Computed values

At the hybrid DFT (HSE06) level, a neutral Ca-on-Ba antisite (Ca_{Ba}) in Ba₂CaRuO₆ [I4/m] (30-atom cell) (remark: not the ground state) shows a density of states within about 0.4 eV of the Fermi level of 0.029 states/eV per atom, a spin polarisation near the Fermi level of 96.25 %, a net spin moment of the cell of 6 μB and a largest spin moment on one atom of 1.206 μB.